Computed values

MnCuAl4 (space group I422) | DFT (LDA) | density of states within about 0.4 eV of the Fermi level 0.481 states/eV per atom | spin polarisation near the Fermi level 26.12 % | largest spin moment on one atom 0.928 μB
CSi3 (space group P3m1), B substituting for Si (next to 1 C), 1 in 27 | DFT-PBEsol | density of states within about 0.4 eV of the Fermi level 0.214 states/eV per atom
Nb₃CN₂ (space group P-6m2), O substitutional on C (O_C), 1 in 4 | DFT-PBEsol | density of states within about 0.4 eV of the Fermi level 0.280 states/eV per atom
BaMg₁₄Ga (space group Amm2) | DFT (LDA) | density of states within about 0.4 eV of the Fermi level 0.479 states/eV per atom
WPtTe₄ (space group P2₁/m) | DFT-r2SCAN | density of states within about 0.4 eV of the Fermi level 0.352 states/eV per atom
Hf₄Co₇Ge₆ (space group Im-3m) | rev-vdW-DF2 | density of states within about 0.4 eV of the Fermi level 0.500 states/eV per atom
Mg₂ZnIn (space group Imm2) | SCAN | density of states within about 0.4 eV of the Fermi level 0.338 states/eV per atom
Mg₅Hg₃ (space group P6₃/mcm) | DFT-PBE | density of states within about 0.4 eV of the Fermi level 0.322 states/eV per atom